Computed values

Q: What does PET-OMAD-S (machine-learned potential) give for AsLa2Se [No. 141]?
A: The softest optical mode frequency at q = 0 (negative if unstable) is 52.32 cm-1.